At the HSE06 on r²SCAN+rVV10 geometries level, monoclinic (P21/c) HfO2 with La on 3.12% of the cation sites, Y on 3.12% of the cation sites and compensating vacancies on 1.56% of the O sites (stress-free, one quasi-random Hf30LaYO63 cell) (remark: not checked against measurements) shows a HOMO energy relative to the polar Pca2_1 phase, anion-aligned of 0.05 eV and a conduction-band-minimum shift from the polar Pca21 phase's value, anion-aligned of 0.08 eV.
According to r²SCAN+rVV10, a single Hf adatom on bare CoSi2(111), ending in a Si-Co-Si trilayer (remark: this method missed its lab check on metal adatoms) has a ΔE$_{ads}$ from the free atom (negative = exothermic) of -7.940 eV.
At the G0W0@ωB97X-D3(BJ)//ωB97X-D3(BJ) level, gaseous GaMe2(OtBu) (name: (tert-butoxo)dimethylgallium) shows a binding energy of the occupied level numbered 1 from the HOMO, degenerate sets counted once of 9.6 eV.
At the DD-PBE0 on HSE06 geometries level, a substitutional Ag impurity at the Ti site in tetragonal SrTiO$_{3}$ (I4/mcm) (charge 0, spin 1/2, about C1 symmetry, nucleus: Ti with 6 O at 1.87 to 2.05 Å, 3.96 Å from the atom with the most spin, mean of 2 alike) (remark: hardly checked against measurements for such a metal; this charge is never the stable one; some of the distortion may be the host's own) shows an A$_{iso}$(⁴⁷Ti) of -11.5 MHz and a dipolar hyperfine constant T for ⁴⁷Ti (A∥ = a$_{iso}$ + 2T) of -2.52 MHz.